Calculated properties

Crystal, Symmetry, System, Theory, Remark, a_iso(²⁷Al) [MHz], Axial hyperfine coupling constant b of ²⁷Al with A∥ = a + 2b [MHz]
θ-Al2O3, C2/m, "vacancy of Al, charge -2, spin 1/2, on the Al site with 4 O at a mean 1.77 Å, about Cs symmetry, nucleus: Al with 4 O at 1.75 to 1.80 Å, 3.13 Å from the atom with the most spin, mean of 2 alike", HSE06 hybrid DFT, the isotropic part lacks core polarization, -1.12, 0.57